amorphous SiAsSe (atomic ratio Si:As:Se = 5:17:78)
functional: r2SCAN+D3
remark: a learned potential made the glass
calculated gap without tail states: 1.733 eV

amorphous TaBN (atomic ratio Ta:B:N = 50:22:28)
functional: r2SCAN
remark: a learned potential made the glass
density: 13.1 g/cm³

amorphous Hf12.1Al10.6La9.2Zr4.8O63.4
functional: r2SCAN+rVV10
remark: a learned potential made the glass
harmonic heat capacity (500 K): 0.430 J/(g K)
harmonic heat capacity (600 K): 0.445 J/(g K)

amorphous Si–Mg–O–N (28.3 at.% Si, 12.1 at.% Mg, 41.1 at.% O and 18.5 at.% N)
functional: r2SCAN+rVV10
remark: a learned potential made the glass
harmonic heat capacity (500 K): 0.997 J/(g K)
harmonic heat capacity (600 K): 1.06 J/(g K)

amorphous Y18.2Si10.5Zr7.6O63.6
functional: r2SCAN+rVV10
remark: a learned potential made the glass; this method failed its lab check; its conductivities tend to be low
Allen-Feldman thermal conductivity (100 K): 0.429 W/(m K)
Allen-Feldman thermal conductivity (150 K): 0.582 W/(m K)
Allen-Feldman thermal conductivity (200 K): 0.686 W/(m K)
Allen-Feldman thermal conductivity (250 K): 0.758 W/(m K)
Allen-Feldman thermal conductivity (400 K): 0.872 W/(m K)
Allen-Feldman thermal conductivity (500 K): 0.908 W/(m K)

amorphous Sn24In8.6Zn3.2O64.2
functional: r2SCAN+rVV10
remark: a learned potential made the glass; this method failed its lab check; its conductivities tend to be low
Allen-Feldman thermal conductivity (100 K): 0.434 W/(m K)
Allen-Feldman thermal conductivity (150 K): 0.577 W/(m K)
Allen-Feldman thermal conductivity (200 K): 0.677 W/(m K)
Allen-Feldman thermal conductivity (250 K): 0.747 W/(m K)
Allen-Feldman thermal conductivity (400 K): 0.856 W/(m K)
Allen-Feldman thermal conductivity (500 K): 0.889 W/(m K)

amorphous ZrO2, Sr_Zr, mean of the individual site values
functional: r2SCAN
remark: the same calculation in HSE06 failed its lab check; a learned potential made the glass
transition level above valence band (0/-1): 1.18 eV
transition level above valence band (-1/-2): 0.53 eV
transition level above valence band (0/-2): 0.85 eV

amorphous Ge37In20Se43
functional: r2SCAN+rVV10
remark: a learned potential made the glass; this method failed its lab check; its conductivities tend to be low
Allen-Feldman thermal conductivity (600 K): 0.228 W/(m K)